Computed values

tetragonal Fe9BeAl17 (I4mm), double counting: fixed, bands: r2scan, kelvin: 600
functional: r2SCAN+DMFT at 600 K with a fixed double counting
magnetic ions' share of the states at the poorer edge of the gap by DMFT, taken as 0 if there is no gap or a wide band sets it: 0.00 %